1. rock-salt HgSe [Fm-3m], at 1.5 GPa: DFT-HSE06 calculated energy gap 0.0 eV [measured: HgSe (F-43m) at ambient pressure: band gap 0.0 eV (zero-gap material)]
2. Co3NiGe3Si [No. 146], -1.6% isotropic strain within the (10-10) plane: HSE12s calculated energy gap 0.0 eV
3. Ti5Ga [Cmmm]: SOGGA11 calculated energy gap 0.0 eV
4. C3H6Cl6Si3 [No. 2], at 1 GPa: rVV10 calculated energy gap 5.0 eV
5. Pd3Co [No. 139]: HISS calculated energy gap 0.0 eV
6. Zr2STe3 [P-3m1]: DFT-HSE06 calculated energy gap 0.0 eV
7. chalcopyrite SnCdP2, +5.4% shear, axes [110] and [001]: DFT-PBEsol calculated energy gap 0.2 eV [measured: unstrained SnCdP2 (chalcopyrite, I-42d): band gap 1.17 eV (direct, lowest interband transition A)]
8. ScMnC2 [P4/nmm]: mBEEF calculated energy gap 0.0 eV
9. SC16 GaAs: PBEsol+D3 calculated energy gap 0.0 eV [measured: GaAs (sphalerite, F-43m): band gap 1.42 eV (298 K)]
10. Sr2TeSeV4O16 [No. 12], +1% uniaxial strain parallel to [100]: DFT-HSE06 calculated energy gap 2.5 eV
11. Lu2C3N6 [C2/m], on the lattice of Y2C3N6: DFT-PBEsol calculated energy gap 2.4 eV
12. ZrHf3S4Se4 [No. 164], fixed Hf3TiS4Se4 cell: r2SCAN+D3(BJ) calculated energy gap 0.3 eV
13. CdTiPt6 [P4/mmm]: DFT-PBEsol calculated energy gap 0.0 eV
14. AsCl5 [C2/m]: HSE06+D3 calculated energy gap 2.3 eV
15. ZrSnPt2Se8 [P1], +2% biaxial strain in the (001) plane: DFT-HSE06 calculated energy gap 1.2 eV
16. AuCs4I2Cl [No. 2]: DD-r2SCANH calculated energy gap 5.2 eV